Simulation summary

At the LDA level, Ge2SbBiTe5 (space group P3m1) (remark: doubtful: it includes the strain energy of another functional's geometry) shows an E_f of -0.1 eV/atom.
According to PBE, IrCo2 (space group I4/mcm) has an E_f of 0.4 eV/atom.
At the PET-OMat-S (machine-learned potential) level, TaMoN (space group P4/nmm) shows an E_f of -0.8 eV/atom.
At the LDA level, Sc3YN (space group Pm-3m) shows an E_f of -0.8 eV/atom.
According to SevenNet-0 (machine-learned potential), ScInAl2O6 (space group R3) has an E_f of -2.8 eV/atom.
At the PBEsol level, BaCdSbF (space group P4/nmm) shows an E_f of -1.8 eV/atom.
According to LAK, MgZnAsCl (space group P3m1) has an E_f of -0.7 eV/atom.
At the PBEsol level, Cd4Zn2S3Se3 (space group P3m1) shows an E_f of -0.6 eV/atom.